When C20H28CoNa2O26 [P-1] is calculated with r2SCAN+U+rVV10, the electron effective mass is 6.30 m_e.
We ran r2SCAN+rVV10 on TlCaSeI [R3m] and found that its distance to the next valence band is 0.70 eV.
When CrMn2F6 [P4_2/mnm] is calculated with r2SCAN+U, the gap slope with pressure is -3.6 meV/GPa, the calculated gap slope with log volume is 0.35 eV, the calculated least direct gap slope with log volume is 0.32 eV, the log moment slope with log volume is 0.06 and the hydrostatic bulk modulus is 96.5 GPa.
We ran DFT (r2SCAN) on Zn2CuSc [F-43m] and found that its formation energy is -0.30 eV/atom.
We ran DFT (r2SCAN) on Ga4AuNi3La2 [P-4m2] (remark: metallic, and in good metals electrons carry most of the heat) and found that its bulk over shear modulus is 5.00, its longitudinal sound speed is 3.97 km/s, its transverse sound speed is 1.58 km/s, its mean sound speed is 1.79 km/s, its Debye temperature is 202 K and its minimum lattice thermal conductivity is 0.57 W/(m K).
When Y5Ge2Bi2 [Cmce] is calculated with r2SCAN+rVV10, the nearest neighbours (Y–Ge) is 2.91 Å and the nearest neighbours (Y–Bi) is 3.13 Å.
We ran DFT (r2SCAN) on NpSiH [Cmcm] and found that its electrons per atom (filled shells, Np 6d) is 2.4, its band centre from the Fermi level (filled shells, Np 6d) is -3.68 eV, its electrons per atom (filled shells, Np 5f) is 4.1, its band centre from the Fermi level (filled shells, Np 5f) is -1.11 eV, its electrons per atom (filled shells, Si 3p) is 2.7 and its band centre from the Fermi level (filled shells, Si 3p) is -3.28 eV.
We ran r2SCAN+U on MoBa2F8 [C2/m] and found that its gap slope with pressure is -4.5 meV/GPa, its calculated gap slope with log volume is 0.22 eV, its calculated least direct gap slope with log volume is -0.08 eV, its log moment slope with log volume is 0.02 and its hydrostatic bulk modulus is 49.2 GPa.
When Y3AuSe2 [Immm] is calculated with r2SCAN+rVV10, the mean Bader basin volume (Y) is 15.8 Å³, the mean Bader basin volume (Au) is 36.4 Å³ and the mean Bader basin volume (Se) is 31.6 Å³.
We ran r2SCAN+rVV10 on K2ICl [R-3m] and found that its distance to the next valence band is 0.00 eV.
When In4PdCa5 [P4/mmm] is calculated with DFT (r2SCAN), the resistivity times mean free path along worst axis is 15.9 ×10⁻¹⁶ Ω m².
When Mg2NiSe2O6Cl2 [C2/m] is calculated with r2SCAN+U, the energy above hull is 59 meV/atom and the density is 3.73 g/cm³.
We ran DFT (r2SCAN) on TiCu2BaS4 [I222] and found that its r2SCAN gap without the coupling is 0.87 eV.
When MnCrWTa [F-43m] is calculated with DFT (r2SCAN), the mean Bader basin volume (Ta) is 14.0 Å³, the mean Bader basin volume (W) is 17.3 Å³, the mean Bader basin volume (Cr) is 11.6 Å³ and the mean Bader basin volume (Mn) is 12.6 Å³.
We ran DFT (r2SCAN) on AgRh5Mg6 [Cmmm] and found that its mean Bader charge (Mg) is 1.58 e, its mean Bader charge (Rh) is -1.69 e and its mean Bader charge (Ag) is -1.04 e.
When ZnAg4Sr5 [P4/mmm] is calculated with DFT (r2SCAN) (remark: metallic, and in good metals electrons carry most of the heat), the bulk over shear modulus is 2.00, the longitudinal sound speed is 3.13 km/s, the transverse sound speed is 1.72 km/s, the mean sound speed is 1.91 km/s, the Debye temperature is 184 K and the minimum lattice thermal conductivity is 0.38 W/(m K).
We ran r2SCAN+rVV10 on In3SbTe2 (indium antimony telluride) [Immm] and found that its band centre from the Fermi level (filled shells, Sb 5p) is -2.82 eV, its electrons per atom (filled shells, Te 5s) is 1.7, its band centre from the Fermi level (filled shells, Te 5s) is -11.55 eV, its electrons per atom (filled shells, Te 5p) is 4.3 and its band centre from the Fermi level (filled shells, Te 5p) is -3.18 eV.
When Zn6TiMg2 [P6/mmm] is calculated with DFT (r2SCAN), the interband ε2 (0.5 eV) is 68, the interband ε2 (0.75 eV) is 57, the interband ε2 (1 eV) is 38, the interband ε2 (1.25 eV) is 46, the interband ε2 (1.5 eV) is 42 and the interband ε2 (2 eV) is 26.
When ZnCaAsF [P4/nmm] is calculated with DFT (r2SCAN), the bulk modulus is 66 GPa.
When SrAl2S4 [I422] is calculated with r2SCAN shifted to the HSE06 gap, the refractive index at 589 nm (across c) is 2.12 and the refractive index at 589 nm (along c) is 2.19.
We ran DFT (r2SCAN) on CaBi2O4 [C2/m] and found that its mean Bader basin volume (Ca) is 12.0 Å³, its mean Bader basin volume (Bi) is 22.7 Å³ and its mean Bader basin volume (O) is 15.6 Å³.
We ran r2SCAN+rVV10 on MgBiKS3 [P2_1/m] and found that its electron mass (along b) is 0.29 m_e, its electron mass (at 4° from [101]) is 1.2 m_e and its electron mass (at 2° from [10−1]) is 14 m_e.
We ran DFT (r2SCAN) on Pd3NiZr3As4 [Pm] and found that its elastic constant (C46) is 3.0 GPa.
When CuCaSbSe3 [P2_1/m] is calculated with DFT (r2SCAN), the nearest neighbours (Cu–Se) is 2.47 Å, the nearest neighbours (Sb–Se) is 2.81 Å and the nearest neighbours (Ca–Se) is 3.01 Å.